DFT results

Task: estimate the rev-vdW-DF2//r2SCAN+rVV10 result for the reaction Si2H6(g) + H* → SiH3* + SiH4(g) (exchange with a surface group; the molecule's Si atom gives one of its own H atoms to the leaving group, and takes the surface's) at a surface Si atom on H-covered Si(001)-2×1, strained by −1.5% in its plane (2.29 nm² cell) (remark: not checked against measurements).
Answer: adsorption energy before reaction (negative if bound) -0.33 eV, reaction energy (from the separated reactants to the separated products) -0.32 eV, reaction energy (from the separated reactants to the adsorbed products, before desorption) -0.46 eV and desorption energy of the gaseous product 0.14 eV

Task: estimate the HSE06-D3(BJ)//r2SCAN+rVV10 result for the ligand transfer F* + BBr3 → Br* + BFBr2, which hands Br to a top Al atom (originally bonded to 5 F) on α-AlF3(01-12) at its fivefold site (1.92 nm² cell) (remark: not checked against measurements).
Answer: adsorption energy before reaction (negative if bound) -1.10 eV and reaction energy (from the separated reactants to the adsorbed products, before desorption) -1.32 eV

Q: What does ωB97M-V//r2SCAN+rVV10 with a CCSD(T) cluster correction give for the reaction O-H* + SiH3(NiPr2) → O-SiH3* + HNiPr2 (first ligand exchange) on Ge(100)-2×1 covered by OH and H (one each per dimer), same-side OH arrangement along the dimer row (1.28 nm² cell) (remark: not checked against measurements)?
A: The adsorption energy before reaction (negative if bound) is -0.78 eV and the reaction energy (from the separated reactants to the separated products) is -0.75 eV.

Q: What does rev-vdW-DF2//r2SCAN+rVV10 give for the reaction AsH3(g) → AsH2* + H* (dissociative adsorption) at the two atoms of one dimer (bare Si and bare Si) on clean Si(001)-2×1 with one Sn atom at the nearest top-layer site of the same type, not bonded to the site (2.36 nm² cell) (remark: not checked against measurements; the adsorbed state is at another site)?
A: The adsorption energy before reaction (negative if bound) is -0.84 eV.

Task: estimate the ωB97M-V//r2SCAN+rVV10 result for the etch step CHF3(g) → CHF2 (on 1 Hf and 1 O) + F (on 2 Hf) (CHF3 breaking its C-F bond) on clean m-HfO2(001) (1.06 nm² cell) (remark: not checked against measurements; the surface is metastable, as it has a lower form).
Answer: adsorption energy before reaction (negative if bound) -0.67 eV and reaction energy (from the separated reactants to the product) -3.29 eV

Q: What does rev-vdW-DF2//r2SCAN+rVV10 give for the reaction O-H* + Ta(NtBu)(NEt2)3 → O-Ta(NtBu)(NEt2)2* + HNEt2 (first ligand exchange) on hydroxylated (0001) slab of hexagonal La2O3 bearing 10.0 OH per square nanometer of surface (1.20 nm² cell) (remark: not checked against measurements)?
A: The adsorption energy before reaction (negative if bound) is -1.12 eV, the reaction energy (from the separated reactants to the separated products) is -1.71 eV, the reaction energy (from the separated reactants to the separated products, at the best site found) is -1.93 eV and the reaction energy (from the separated reactants to the adsorbed products, before desorption) is -1.09 eV.

Task: estimate the r2SCAN+rVV10 result for the reaction N-AlCl2* + H → N-AlCl* + HCl (ligand's removal by a hydrogen atom; following N-H* + AlCl3 → N-AlCl2* + HCl; the grafted Al is bonded to one N and two NH2 of the surface) on AlN(10-10), with one NH2 on each top Al and one H on each top N (0.93 nm² cell) (remark: not checked against measurements).
Answer: adsorption energy before reaction (negative if bound) -0.15 eV, reaction energy (from the separated reactants to the separated products) 0.85 eV, reaction energy (from the separated reactants to the adsorbed products, before desorption) 0.67 eV and desorption energy of the gaseous product 0.17 eV

Task: estimate the r2SCAN+rVV10 result for the etch step (*O)3TiF + HF(g) → (*O)2TiF2···*OH (HF adding across the Ti-O back bond; Ti in place of the reacting Si atom) on (101)-oriented α-cristobalite SiO2 with 4.9 single surface silanol groups per square nanometer (1.63 nm² cell) (remark: not checked against measurements).
Answer: adsorption energy before reaction (negative if bound) -0.51 eV, reaction energy (from the separated reactants to the product) -0.62 eV and reaction energy (from the separated reactants to the product, at the best site found) -1.00 eV